DFT results

TiVCN in P4/mmm, tetragonal | r2SCAN meta-GGA | density ρ: 5.57 g/cc | signed distance to the hull of all other phases (positive above): 67 meV atom⁻¹ | cohesive energy: 6.65 eV/atom | electronic DOS g(EF): 0.32 per eV per atom
MoOF2 in P2/m, monoclinic | r2SCAN+U | density ρ: 3.96 g/cc
TlTaS3 in Pna21, orthorhombic | r2SCAN meta-GGA | density ρ: 5.48 g/cc | signed distance to the hull of all other phases (positive above): 34 meV atom⁻¹ | cohesive energy: 4.71 eV/atom
U5CS3 in P63/mcm | r2SCAN meta-GGA | density ρ: 12.36 g/cc | signed distance to the hull of all other phases (positive above): 240 meV atom⁻¹ | cohesive energy: 5.86 eV/atom | electronic DOS g(EF): 0.95 per eV per atom
CsBiSe2 in R-3m, rhombohedral | r2SCAN meta-GGA | density ρ: 6.05 g/cc | signed distance to the hull of all other phases (positive above): -14 meV atom⁻¹ | cohesive energy: 2.91 eV/atom
Cd3GaSb3 in Pnma | r2SCAN+rVV10 | density ρ: 6.09 g/cc | signed distance to the hull of all other phases (positive above): 70 meV atom⁻¹ | cohesive energy: 2.24 eV/atom | electronic DOS g(EF): 0.13 per eV per atom
CsNaTiO3 in Cmcm, orthorhombic | r2SCAN meta-GGA | density ρ: 4.41 g/cc | signed distance to the hull of all other phases (positive above): -7 meV atom⁻¹ | cohesive energy: 5.14 eV/atom
Cs2CrO3 in C2/c, monoclinic | r2SCAN+U | density ρ: 5.20 g/cc | signed distance to the hull of all other phases (positive above): 37 meV atom⁻¹